Sb4Se3S3 (space group P21/m) by r²SCAN+rVV10 -> calculated density 5.16 g/cm³, energy relative to competing phases 1 meV per atom, crystal binding energy relative to isolated atoms 3.15 eV per atom